{"formula": "Ir2CoSi", "sg": "Cmcm", "xc": "r2SCAN", "bare plasma frequency ωpl [eV]": 4.71, "RMS Fermi velocity [×10⁵ m/s]": 4.61, "ρ0 × λ [×10⁻¹⁶ Ω m²]": 11.4, "ωp,min [eV]": 3.13, "ħω_p (max) [eV]": 6.03, "ρ × λ (best axis) [×10⁻¹⁶ Ω m²]": 6.59}
{"formula": "orthorhombic ThCu5Sn", "sg": "Pnma", "xc": "r2SCAN", "bare plasma frequency ωpl [eV]": 2.11, "RMS Fermi velocity [×10⁵ m/s]": 3.04, "ρ0 × λ [×10⁻¹⁶ Ω m²]": 36.6, "ωp,min [eV]": 1.55, "ħω_p (max) [eV]": 2.41, "ρ × λ (best axis) [×10⁻¹⁶ Ω m²]": 29.8}
{"formula": "orthorhombic YCu5In7", "sg": "Imm2", "xc": "r2SCAN", "bare plasma frequency ωpl [eV]": 4.80, "RMS Fermi velocity [×10⁵ m/s]": 8.01, "ρ0 × λ [×10⁻¹⁶ Ω m²]": 18.2, "ωp,min [eV]": 4.59, "ħω_p (max) [eV]": 5.05, "ρ × λ (best axis) [×10⁻¹⁶ Ω m²]": 16.4}
{"formula": "hexagonal GaTi4N3", "sg": "P6_3/mmc", "xc": "r2SCAN", "bare plasma frequency ωpl [eV]": 1.76, "RMS Fermi velocity [×10⁵ m/s]": 2.88, "ρ0 × λ [×10⁻¹⁶ Ω m²]": 49.5, "ωp,min [eV]": 1.72, "ħω_p (max) [eV]": 1.82, "ρ × λ (best axis) [×10⁻¹⁶ Ω m²]": 47.0}
{"formula": "antiperovskite Ti3InC", "xc": "r2SCAN", "bare plasma frequency ωpl [eV]": 2.87, "RMS Fermi velocity [×10⁵ m/s]": 2.77, "ρ0 × λ [×10⁻¹⁶ Ω m²]": 16.6}
{"formula": "monoclinic Fe3PdAs8", "sg": "P2/m", "xc": "r2SCAN", "bare plasma frequency ωpl [eV]": 2.49, "RMS Fermi velocity [×10⁵ m/s]": 4.19, "ρ0 × λ [×10⁻¹⁶ Ω m²]": 34.8, "ωp,min [eV]": 1.25, "ħω_p (max) [eV]": 3.88, "ρ × λ (best axis) [×10⁻¹⁶ Ω m²]": 14.4}
{"formula": "orthorhombic YPtGe", "sg": "Imm2", "xc": "r2SCAN", "bare plasma frequency ωpl [eV]": 3.20, "RMS Fermi velocity [×10⁵ m/s]": 5.02, "ρ0 × λ [×10⁻¹⁶ Ω m²]": 26.6, "ωp,min [eV]": 2.16, "ħω_p (max) [eV]": 4.22, "ρ × λ (best axis) [×10⁻¹⁶ Ω m²]": 14.4}
{"formula": "Ba2HoCu4O8", "sg": "Cmmm", "xc": "r2SCAN", "bare plasma frequency ωpl [eV]": 2.40, "RMS Fermi velocity [×10⁵ m/s]": 4.47, "ρ0 × λ [×10⁻¹⁶ Ω m²]": 39.7, "ωp,min [eV]": 0.53, "ħω_p (max) [eV]": 3.97, "ρ × λ (best axis) [×10⁻¹⁶ Ω m²]": 15.0}
{"formula": "orthorhombic Pd5In2Ge", "sg": "Pbam", "xc": "r2SCAN", "bare plasma frequency ωpl [eV]": 4.31, "RMS Fermi velocity [×10⁵ m/s]": 5.82, "ρ0 × λ [×10⁻¹⁶ Ω m²]": 16.1, "ωp,min [eV]": 3.80, "ħω_p (max) [eV]": 4.98, "ρ × λ (best axis) [×10⁻¹⁶ Ω m²]": 12.4}
{"formula": "Mg3Bi", "sg": "I4/mmm", "xc": "r2SCAN", "bare plasma frequency ωpl [eV]": 7.04, "RMS Fermi velocity [×10⁵ m/s]": 11.3, "ρ0 × λ [×10⁻¹⁶ Ω m²]": 11.5, "ωp,min [eV]": 6.58, "ħω_p (max) [eV]": 7.89, "ρ × λ (best axis) [×10⁻¹⁶ Ω m²]": 9.53}
{"formula": "orthorhombic Pd2ZrGe", "sg": "Cmcm", "xc": "r2SCAN", "bare plasma frequency ωpl [eV]": 3.94, "RMS Fermi velocity [×10⁵ m/s]": 4.04, "ρ0 × λ [×10⁻¹⁶ Ω m²]": 13.5, "ωp,min [eV]": 3.28, "ħω_p (max) [eV]": 4.61, "ρ × λ (best axis) [×10⁻¹⁶ Ω m²]": 10.5}
{"formula": "tetragonal YbPd2Ge2", "sg": "I4/mmm", "xc": "r2SCAN", "bare plasma frequency ωpl [eV]": 4.50, "RMS Fermi velocity [×10⁵ m/s]": 4.15, "ρ0 × λ [×10⁻¹⁶ Ω m²]": 11.1, "ωp,min [eV]": 4.45, "ħω_p (max) [eV]": 4.59, "ρ × λ (best axis) [×10⁻¹⁶ Ω m²]": 10.9}
{"formula": "monoclinic KCe3S6", "sg": "P2_1/m", "xc": "r2SCAN+rVV10", "bare plasma frequency ωpl [eV]": 0.21, "RMS Fermi velocity [×10⁵ m/s]": 0.17, "ρ0 × λ [×10⁻¹⁶ Ω m²]": 207, "ωp,min [eV]": 0.02, "ħω_p (max) [eV]": 0.36, "ρ × λ (best axis) [×10⁻¹⁶ Ω m²]": 74.7}
{"formula": "monoclinic AgZnAl4", "sg": "C2/m", "xc": "r2SCAN", "bare plasma frequency ωpl [eV]": 8.96, "RMS Fermi velocity [×10⁵ m/s]": 12.2, "ρ0 × λ [×10⁻¹⁶ Ω m²]": 7.90, "ωp,min [eV]": 8.59, "ħω_p (max) [eV]": 9.55, "ρ × λ (best axis) [×10⁻¹⁶ Ω m²]": 7.16}
{"formula": "tetragonal CeMg5Ru2", "sg": "P4_2/ncm", "xc": "r2SCAN", "bare plasma frequency ωpl [eV]": 1.54, "RMS Fermi velocity [×10⁵ m/s]": 2.43, "ρ0 × λ [×10⁻¹⁶ Ω m²]": 56.2, "ωp,min [eV]": 1.28, "ħω_p (max) [eV]": 1.65, "ρ × λ (best axis) [×10⁻¹⁶ Ω m²]": 49.3}
{"formula": "Ti2CrNiRh2Al2", "sg": "P-4m2", "xc": "r2SCAN", "bare plasma frequency ωpl [eV]": 2.74, "RMS Fermi velocity [×10⁵ m/s]": 2.78, "ρ0 × λ [×10⁻¹⁶ Ω m²]": 19.7, "ωp,min [eV]": 2.67, "ħω_p (max) [eV]": 2.88, "ρ × λ (best axis) [×10⁻¹⁶ Ω m²]": 18.8}